Calculated properties

Crystal	Space group	Functional	Remark	Result
Na2Mn9O18	Pbam, no. 55	r2SCAN+U	the magnetic order is undecided	largest atomic moment 3.33 μB; magnetisation 1.07 T
MgF2·4H2O	C2/m	G₀W₀@r2SCAN	-	least direct gap by G0W0 from r2SCAN 10.32 eV; excess of the least direct gap over the band gap by G0W0 from r2SCAN 0.00 eV
SrTb2Mg2	I4/mmm, no. 139	PBE	4f moments left out	net moment 0.00 μB/atom
LiCr2F6	Pc, no. 7	r2SCAN+U	-	density 3.67 g/cm³
Mo2CrP	I-42m	PBE	-	net moment 0.00 μB/atom
LiAgF4	C2/m, no. 12	HSE06	-	energy of formation -1.72 eV/atom
Mn5FeAl2	P-4m2, no. 115	r2SCAN+rVV10	-	gain of a non-collinear order over the lowest collinear one 44.5 meV per magnetic atom; gain of a non-collinear order with the crystal held 37.0 meV per magnetic atom; gain of a non-coplanar order over the lowest flat or collinear one 0.0 meV per magnetic atom; gain of the lowest order found, collinear or not, over the try's own 44.5 meV per magnetic atom; angle between the nearest spins that lie on no one line 154 °; net moment per magnetic atom with spins free to turn 0.65 μB
Cu7PbSn	P4/nmm, no. 129	r²SCAN	-	energy of formation 0.05 eV/atom